Simulation summary

When the Σ35 (513)[11-2] symmetric tilt grain boundary in bcc Mo is calculated with LAK + Landauer transport (remark: the same calculation in r2SCAN missed its lab check), the specific resistance is 0.916 fΩ m², the mean electron reflection probability is 51.4 % and the Landauer conductance per area is 0.5609 ×10¹⁵ S/m².
When the D022 Al3Ti(112) / 7.3 F atoms per nm² / D022 Al3Ti(112) junction (bottom-up stacking order, aligned close-packed rows, the two electrodes twinned with respect to each other) is calculated with LDA + Landauer transport (remark: the same calculation in r2SCAN missed its lab check on sharp joins of pure metals; an idealized interface; its magnetic state is unsure; a lower structure may exist), the specific resistance is 2.58 fΩ m², the mean electron reflection probability is 57.0 % and the Landauer conductance per area is 0.2205 ×10¹⁵ S/m².
We ran PBEsol + Landauer transport on the Σ57 (445)[1-10] symmetric tilt grain boundary in fcc Rh (remark: the same calculation in r2SCAN missed its lab check) and found that its specific resistance is 0.242 fΩ m², its mean electron reflection probability is 34.9 % and its Landauer conductance per area is 1.440 ×10¹⁵ S/m².
We ran r²SCAN + Landauer transport on the Σ13 (320)[001] symmetric tilt grain boundary in fcc Cu (remark: this method missed its lab check) and found that its specific resistance is 0.118 fΩ m², its mean electron reflection probability is 12.1 % and its Landauer conductance per area is 1.024 ×10¹⁵ S/m².